Calculated properties

At the hybrid DFT (HSE06) level, the (100) face of ZrMoSi [Pnma] (10.4 Å film) shows a calculated energy gap of 0.00 eV.
At the DFT (r2SCAN) level, ZnMoN₂ [P6₃/mmc] shows a reciprocal of the direction-averaged inverse hole effective mass of 0.795 m0.